First-principles data

Compound, Space group, Method, Elastic Debye temperature [K]
ZrRu3Ge2Si2, Pm, PBEsol, 261.9
intermetallic TaFe3, Pm-3m, LDA, 427.3